DFT results

DFT-r2SCAN run on AlBa3O5 (space group #140), neutral oxygen vacancy defect finished: change in net magnetic moment per vacancy = -2 μ_B
r2SCAN+rVV10 run on ZrNCl (space group #166) finished: formation enthalpy = -2.19 eV atom⁻¹
r2SCANh run on In16ZnSr15O40 (space group #1) finished: calculated E_g = 2.10 eV
QSGW with the vertex run on CaO finished: E_g (QSGW with vertex corrections) = 7.34 eV, E_g^dir (QSGW + vertex) = 7.71 eV; vs expt.: band gap = 7.03 eV, smallest direct gap = 6.88 eV (NaCl structure, 2 K, at X)
DFT-r2SCAN run on Gd2S3-type Sc2O3 (space group Pnma) finished: crystal density = 4.44 g/cc, energy above the lowest-energy combination of other phases = 151 meV/atom, crystal binding energy relative to isolated atoms = 7.02 eV atom⁻¹; vs expt.: Sc2O3 (Ia-3): density = 3.9 g/cm³, cohesive energy = 7.07 eV per atom (heats of formation)
r2SCANh run on Cu3BSe4 (space group I-42m) finished: formation enthalpy = -0.23 eV atom⁻¹
DFT-r2SCAN run on NaBa4Al2B8O18Br3 (space group P42nm) finished: calculated E_g (direct) = 4.34 eV
r2SCAN+U run on V2Mo2O11 (space group R-3m), (11-23) surface (remark: perhaps lowered by a distortion) finished: surface energy σ = 0.08 J/m^2
r2SCAN+rVV10 run on La2MgSb4 (space group P-4m2) finished: atomic volume = 30.6 A^3/atom
DFT-r2SCAN run on InZn2AgS4 (space group #121) finished: formation enthalpy = -0.76 eV atom⁻¹
r2SCAN+rVV10 run on ReNa2O3 (space group #193) finished: bulk modulus B = 62 GPa
DD-RSH-CAM with spin-orbit coupling run on AlLaSrO4 (space group #19) finished: calculated E_g^dir − E_g (DD-RSH-CAM) = 0.00 eV